{"formula": "Zn3Te2O", "sg": "Cmc21", "xc": "PET-MAD-S 1.6 (machine-learned potential)", "mean phonon thermal conductivity κ_ph at a temperature of 300 K [W/(m·K)]": 6.328, "direction-averaged lattice contribution to the thermal conductivity at 300 K with every element isotopically pure [W/(m·K)]": 6.505}
{"formula": "AlGaP2", "sg": "P-4m2", "case": "(3+3) SL", "xc": "r²SCAN", "mean phonon thermal conductivity κ_ph at a temperature of 300 K [W/(m·K)]": 44.81, "κ_L perpendicular to c at 300 K [W/(m·K)]": 51.60, "c-axis lattice thermal conductivity at 300 K [W/(m·K)]": 31.22, "direction-averaged lattice contribution to the thermal conductivity at 300 K with every element isotopically pure [W/(m·K)]": 46.16}
{"formula": "calcium magnesium nitride", "sg": "P-3m1", "xc": "GGA-PBEsol", "mean phonon thermal conductivity κ_ph at a temperature of 300 K [W/(m·K)]": 14.01, "κ_L perpendicular to c at 300 K [W/(m·K)]": 14.97, "c-axis lattice thermal conductivity at 300 K [W/(m·K)]": 12.09, "direction-averaged lattice contribution to the thermal conductivity at 300 K with every element isotopically pure [W/(m·K)]": 14.37}
{"formula": "AlBN2", "sg": "P3m1", "case": "+0.5% biaxial strain parallel to (0001)", "xc": "PET-MAD-S 1.6 (machine-learned potential)", "mean phonon thermal conductivity κ_ph at a temperature of 300 K [W/(m·K)]": 18.88, "κ_L perpendicular to c at 300 K [W/(m·K)]": 13.72, "c-axis lattice thermal conductivity at 300 K [W/(m·K)]": 29.18, "direction-averaged lattice contribution to the thermal conductivity at 300 K with every element isotopically pure [W/(m·K)]": 19.01}
{"formula": "Na2Mg2AsBi", "sg": "P4mm", "xc": "GGA-PBEsol", "mean phonon thermal conductivity κ_ph at a temperature of 300 K [W/(m·K)]": 1.244, "κ_L perpendicular to c at 300 K [W/(m·K)]": 1.435, "c-axis lattice thermal conductivity at 300 K [W/(m·K)]": 0.860, "direction-averaged lattice contribution to the thermal conductivity at 300 K with every element isotopically pure [W/(m·K)]": 1.260}
{"formula": "zircon lutetium vanadate", "xc": "r²SCAN", "mean phonon thermal conductivity κ_ph at a temperature of 300 K [W/(m·K)]": 7.163, "κ_L perpendicular to c at 300 K [W/(m·K)]": 6.881, "c-axis lattice thermal conductivity at 300 K [W/(m·K)]": 7.729, "direction-averaged lattice contribution to the thermal conductivity at 300 K with every element isotopically pure [W/(m·K)]": 7.170, "experimental value": "thermal conductivity 8 W/(m K) (single crystal, along c, undoped, approximate literature average), thermal conductivity 9.77 W/(m K) (zircon type, along c)"}
{"formula": "lutetium orthoaluminate", "sg": "R32", "xc": "PET-OMAD-S (machine-learned potential)", "mean phonon thermal conductivity κ_ph at a temperature of 300 K [W/(m·K)]": 2.820, "κ_L perpendicular to c at 300 K [W/(m·K)]": 2.421, "c-axis lattice thermal conductivity at 300 K [W/(m·K)]": 3.618, "direction-averaged lattice contribution to the thermal conductivity at 300 K with every element isotopically pure [W/(m·K)]": 2.820, "experimental value": "LuAlO3 (perovskite, Pnma): thermal conductivity 11 W/(m K) (298 K, undoped, average of literature values), thermal conductivity 11 W/(m K) (single crystal, undoped, approximate literature average)"}
{"formula": "Ga3P2Sb", "sg": "I-4m2", "xc": "PET-MAD-S 1.6+D3(BJ) (machine-learned potential)", "mean phonon thermal conductivity κ_ph at a temperature of 300 K [W/(m·K)]": 26.96, "κ_L perpendicular to c at 300 K [W/(m·K)]": 30.61, "direction-averaged lattice contribution to the thermal conductivity at 300 K with every element isotopically pure [W/(m·K)]": 28.02}
{"formula": "ZrSnO4", "sg": "P21/c", "xc": "GGA-PBEsol", "remark": "doubtful: two programs disagree under PBEsol", "mean phonon thermal conductivity κ_ph at a temperature of 300 K [W/(m·K)]": 15.53, "direction-averaged lattice contribution to the thermal conductivity at 300 K with every element isotopically pure [W/(m·K)]": 15.81}
{"formula": "h-BN", "sg": "P63/mmc", "case": "+1.2% biaxial strain in the (0001) plane", "xc": "r2SCAN+rVV10", "remark": "doubtful: two programs disagree under rev-vdW-DF2", "mean phonon thermal conductivity κ_ph at a temperature of 300 K [W/(m·K)]": 415.7, "κ_L perpendicular to c at 300 K [W/(m·K)]": 617.9, "c-axis lattice thermal conductivity at 300 K [W/(m·K)]": 11.19, "direction-averaged lattice contribution to the thermal conductivity at 300 K with every element isotopically pure [W/(m·K)]": 481.9, "experimental value": "unstrained BN (h-BN, P63/mmc): thermal conductivity 602 W/(m K) (in the basal plane, 298 K, trilayer, uncertainty 247); unstrained BN (hexagonal (α-BN), P63/mmc): thermal conductivity 2.9 W/(m K) (along c); unstrained BN (hexagonal, P63/mmc): thermal conductivity 25.1 W/(m K) (ceramic, hot-pressed, density 2.0 g/cm3)"}
{"formula": "AlGaSb2", "sg": "P-4m2", "xc": "GGA-PBEsol", "mean phonon thermal conductivity κ_ph at a temperature of 300 K [W/(m·K)]": 35.91, "κ_L perpendicular to c at 300 K [W/(m·K)]": 36.23, "c-axis lattice thermal conductivity at 300 K [W/(m·K)]": 35.28, "direction-averaged lattice contribution to the thermal conductivity at 300 K with every element isotopically pure [W/(m·K)]": 36.70}
{"formula": "ScZnAlO4", "sg": "R3m", "case": "-1.2% strain applied along the [0001] axis", "xc": "r²SCAN", "mean phonon thermal conductivity κ_ph at a temperature of 300 K [W/(m·K)]": 19.11, "κ_L perpendicular to c at 300 K [W/(m·K)]": 22.43, "c-axis lattice thermal conductivity at 300 K [W/(m·K)]": 12.47, "direction-averaged lattice contribution to the thermal conductivity at 300 K with every element isotopically pure [W/(m·K)]": 19.52}
{"formula": "BaSrAlTaO6", "sg": "F-43m", "xc": "GGA-PBEsol", "remark": "doubtful: two programs disagree under PBEsol", "mean phonon thermal conductivity κ_ph at a temperature of 300 K [W/(m·K)]": 6.473, "direction-averaged lattice contribution to the thermal conductivity at 300 K with every element isotopically pure [W/(m·K)]": 6.487}
{"formula": "hafnium zirconate", "sg": "C2/m", "xc": "r²SCAN", "remark": "doubtful: two programs disagree under PBEsol", "mean phonon thermal conductivity κ_ph at a temperature of 300 K [W/(m·K)]": 11.17, "direction-averaged lattice contribution to the thermal conductivity at 300 K with every element isotopically pure [W/(m·K)]": 11.23}
{"formula": "rutile-type ZrO2", "sg": "P42/mnm", "xc": "PET-MAD-S 1.6 (machine-learned potential)", "mean phonon thermal conductivity κ_ph at a temperature of 300 K [W/(m·K)]": 17.35, "κ_L perpendicular to c at 300 K [W/(m·K)]": 15.24, "c-axis lattice thermal conductivity at 300 K [W/(m·K)]": 21.57, "direction-averaged lattice contribution to the thermal conductivity at 300 K with every element isotopically pure [W/(m·K)]": 17.60, "experimental value": "ZrO2 (cubic, Fm-3m): thermal conductivity 2 W/(m K) (ceramic); ZrO2 (phase not stated): thermal conductivity 2 W/(m K) (ceramic, stabilised)"}
{"formula": "tetragonal lanthanum orthovanadate", "sg": "I41/amd", "xc": "PET-MAD-S 1.6+D3(BJ) (machine-learned potential)", "mean phonon thermal conductivity κ_ph at a temperature of 300 K [W/(m·K)]": 6.506, "κ_L perpendicular to c at 300 K [W/(m·K)]": 5.388, "c-axis lattice thermal conductivity at 300 K [W/(m·K)]": 8.741, "direction-averaged lattice contribution to the thermal conductivity at 300 K with every element isotopically pure [W/(m·K)]": 6.511}